Within PBE, ordered MnZr0.5Ti0.5O3 [R3] (+1.5% biaxial strain parallel to (0001), zero out-of-plane strain) is found to have a net spin moment of 0.00 μ_B/atom.
Within HSE06, NiVSbO6 [Cc] (in the unit cell of NiVBiO6) is found to have a net spin moment of 0.22 μ_B/atom.
Within PBE, a two-dimensional (2D) nanosheet of BiVBr6 (uniaxial Δa/a0 = +3% at fixed transverse dimensions, with a the shortest lattice vector) is found to have a net spin moment of 0.25 μ_B/atom.
orthorhombic gadolinium scandate (uniaxial strain ε = -0.8% along [010]) was studied in r2SCAN, where its net spin moment equals 1.40 μ_B/atom.
Within PBE+U, SrMg3Ni2O6 [Cm] is found to have a net spin moment of 0.00 μ_B/atom.
Within LDA, GdIr3 [Pm-3m] is found to have a net spin moment of 1.76 μ_B/atom.
Within r2SCAN+rVV10, CrTi3ZrN5 [I4mm] (-0.8% (001) biaxial strain) is found to have a net spin moment of 0.24 μ_B/atom.
Within PBEsol, Cr4CN3 [Cmmm] is found to have a net spin moment of 0.79 μ_B/atom.